DFT results

single Ta adatom at an A step (with a square microfacet) of Ir(111) by RPBE → adsorption energy difference between the foot of the step and the terrace (step minus terrace, negative if the step is favored) -1.373 eV